DFT results

r2SCAN+rVV10 gives the (01-12) facet of rhombohedral Ca3UO6 (R-3, rhombohedral) an E_surf of 1.16 J/m². r2SCAN meta-GGA gives the (110) surface of Fe2CrAl (F-43m) an E_surf of 2.06 J/m². r2SCAN+rVV10 predicts that the (20-1) facet of monoclinic Ca2W3O8 (Cm, monoclinic) (remark: perhaps lowered by a distortion) has an E_surf of 1.43 J/m². r2SCAN+rVV10 gives the (110) facet of tetragonal PbPr2Se4 (I-42d, tetragonal) an E_surf of 0.73 J/m². r2SCAN meta-GGA gives the (211) facet of tetragonal Zr4AlGe (I422, tetragonal) an E_surf of 1.88 J/m². r2SCAN+rVV10 gives the (130) facet of orthorhombic Cd2ZnS3 (Imm2, orthorhombic) an E_surf of 0.77 J/m². r2SCAN meta-GGA gives the (011) facet of orthorhombic RbMoSbO6 (Ima2, orthorhombic) (remark: perhaps lowered by a distortion) an E_surf of 0.74 J/m². r2SCAN meta-GGA predicts that the (101) facet of tetragonal Ti7W8 (P4_2/mnm, tetragonal) has an E_surf of 2.77 J/m². r2SCAN meta-GGA predicts that the (001) facet of monoclinic Ag2CdSiSe3S (Cm, monoclinic) (remark: may be polar) has an E_surf of 0.96 J/m². r2SCAN+rVV10 gives the (113) facet of orthorhombic ScPt2In2 (Pmmn, orthorhombic) an E_surf of 1.39 J/m². r2SCAN+rVV10 predicts that the (201) facet of monoclinic Bi3SbS6 (P2_1/m, monoclinic) has an E_surf of 0.36 J/m². r2SCAN meta-GGA gives the (111) surface of chalcopyrite CuGaS2 (I-42d) (remark: may be polar) an E_surf of 0.74 J/m². r2SCAN+rVV10 gives the (110) facet of orthorhombic Ag3CuCl4 (Pmn2_1, orthorhombic) an E_surf of 0.19 J/m². r2SCAN meta-GGA gives the (-121) facet of triclinic ScTi9N10 (P-1, triclinic) an E_surf of 1.48 J/m². r2SCAN+rVV10 predicts that the (01-15) facet of rhombohedral Na6GaGe2 (R-3m, rhombohedral) has an E_surf of 0.42 J/m². r2SCAN meta-GGA gives the (11-20) facet of hexagonal Zr2RuGa3 (P6_3/mmc, hexagonal) an E_surf of 1.70 J/m².